We ran LAK on r2SCAN geometries on an O atom (neighbours Zn at 1.91 Å (which has 3 O), In at 2.10 Å (5 O), In at 2.10 Å (4 O); 2.87 Å from the defect) at an O vacancy (charge 0; the missing O was bonded to 2 In, 1 Ga and 1 Zn; nearest metals Zn at 1.8 Å, Ga at 1.9 Å, In at 2.6 Å, In at 2.6 Å and Ga at 3.3 Å) in InGaZnO4 (amorphous, low density, 4.75 g/cm³) (remark: such values missed their lab check; a learned potential made the glass) and found that its ¹⁷O quadrupole coupling C_Q (eQV_zz/h) is 5.47 MHz and its electric field gradient asymmetry parameter is 0.37.